## amorphous HfOF$_{2}$, reaction Hf* + 4 F* + 2 Hacac(g) → Hf vacancy + HfF2(acac)2(g) + 2 HF(g) at a top Hf atom (originally bonded to 6 F), cell area 1.39 nm²
HSE06-D3(BJ)//r²SCAN+rVV10 results
remark: r2SCAN+rVV10 missed its lab check on which materials etch; one site of one small amorphous model
overall reaction energy per atom removed: 1.99 eV

## surface-fluorinated monoclinic ZrO$_{2}$(-111) (F coverage: 18.0 atoms/nm²), reaction Zr* + 4 F* + HI(g) → Zr vacancy + ZrF3I(g) + HF(g) at a top Zr atom (originally bonded to 6 F; already out on the surface, 6.4 Å from its lattice site), for a reconstructed variant of the surface, lateral cell area 1.33 nm²
ωB97M-V//r²SCAN+rVV10 results
remark: r2SCAN+rVV10 missed its lab check on which materials etch; the surface has many rebuilt forms, and lower ones may exist; the surface is metastable, as it has a lower form
overall reaction energy per atom removed: 2.89 eV

## GaF$_{3}$ (bulk) (R-3c), etch reaction GaF3(s) + 3 H(Me2amd)(g) → Ga(Me2amd)3(g) + 3 HF(g) (Me2amd = N,N'-dimethylacetamidinate)
RPBE//r²SCAN+rVV10 results
remark: only r2SCAN+rVV10 has a lab check's verdict
overall reaction energy per atom removed: 1.96 eV

## SrF$_{2}$ (bulk) (Fm-3m), etch reaction SrF2(s) + 2 HI(g) → SrI2(g) + 2 HF(g)
HSE06-D3(BJ)//r²SCAN+rVV10 results
remark: only r2SCAN+rVV10 has a lab check's verdict
overall reaction energy per atom removed: 3.60 eV